Simulation summary

Sb/Mo(100) (single adatom) | RPBE (remark: the same calculation in r2SCAN+rVV10 missed its lab check on barriers; probably depends on the cell's size) | exchange diffusion barrier with a surface atom 1.546 eV
one Sc atom on free-standing monolayer 1T-HfSe2 with one Se vacancy in the upper face, where it lands from above | r2SCAN+rVV10 | Bader charge of Sc 1.14 e | minimum Sc–Se distance 2.59 angstrom | minimum Sc–Hf distance 3.10 angstrom
am-Ga₂O₃, O atom (bonded to 3 Ga at 1.86 to 2.03 Å), pristine, quenched model 8 | LAK on r2SCAN geometries (remark: such values missed their lab check; a learned potential made the glass) | NQCC C_Q for ¹⁷O 4.89 MHz
diffusion of boron atoms along the Σ9 coincidence-site-lattice symmetric tilt boundary (221)[11̄0] in fcc iridium | RPBE (remark: the same calculation in r2SCAN missed its lab check) | E(substitutional B) − E(most stable B state there) 1.29 eV | energy of the B interstitial relative to the lowest-energy B configuration there 0.00 eV